Pb1 Sb4 Sn1 Zn2 [I-4], P = 3 GPa by optB86b-vdW -> near-Fermi-level density of states (DOS, window half-width ≈ 0.2 eV) 0.080 states/eV per atom
Ge1 O4 Ti1 [Cmmm] by RPA@r²SCAN -> ΔE_f -2.52 eV atom⁻¹
Al5P2As3 [I-4m2], -1% biaxial strain in the (110) plane by r2SCAN meta-GGA -> minimum optical phonon frequency ω_min at the Γ point (imaginary modes negative) 81.81 cm⁻¹, direction-averaged optical dielectric constant 7.825, long-wavelength refractive index n_∞ averaged over polarisation directions 2.797
SrYAl4 [F-43m], +0.5% biaxial strain in the (110) plane by DFT (PBEsol) -> average volume per atom 21.3 Å^3/atom
Ag2 Ni1 [I4/mmm] by HSEsol -> minimum optical phonon frequency ω_min at the Γ point (imaginary modes negative) 113.8 cm⁻¹
Pt4 Sn1 [I4/m] by TM -> near-Fermi-level density of states (DOS, window half-width ≈ 0.2 eV) 0.725 states/eV per atom
N2 Ti3 [R3m] by AM05 (remark: doubtful: it includes the strain energy of another functional's geometry) -> ΔE_f -1.50 eV atom⁻¹
Al1 Si2 Zr2 [C2/c] by r2SCAN meta-GGA -> near-Fermi-level density of states (DOS, window half-width ≈ 0.2 eV) 0.434 states/eV per atom